First-principles data

Compound & Symmetry & System & Theory & First-shell In bond distance (max.) [Å] & out-of-plane strain normal to (010) [%] \\
\hline
Y$_{2}$ScInN$_{4}$ & P2/m & -0.5% biaxial strain in the (010) plane & DFT-PBEsol & 2.396 & 0.287 \\